With LAK on r²SCAN geometries, we obtain for an O atom (bonded to 2 Ga and 1 Zn; 3.75 Å from the defect) at interstitial H (charge -1; as a hydroxyl; nearest metals Ga at 2.3 Å, Ga at 2.5 Å, In at 2.7 Å, In at 2.9 Å and Ga at 2.9 Å) in amorphous phase of InGaZnO<sub>4</sub> (3 K/ps quench) (remark: such values missed their lab check; a learned potential made the glass; it may ionize in a larger cell; metals trap two of the electrons, and in HSE06 such forms are almost never as stable as charge +1; includes a lasting rearrangement of the glass) a nuclear quadrupole coupling constant C_Q of ¹⁷O of 4.44 MHz.